DFT results

formula & symmetry & system & theory & result \\
\hline
AuBa$_2$Ga$_4$Pt$_3$ & P$\bar{4}$m2 & Ir$_{Pt}$ (4-fold site), 1-in-12 replacement & r2SCAN & substitution energy 1.00 eV \\
Hf7Ta & Im-3m & - & HSE06 & energy of formation 0.30 eV/atom \\